At the GGA-PBE level, GaIn3N2As2 (space group Pm) (remark: doubtful: it includes the strain energy of another functional's geometry) shows an energy of mixing ΔE_mix (reference states: In2NAs and Ga2NAs, both in space group Pmc21) of 41.37 meV per atom.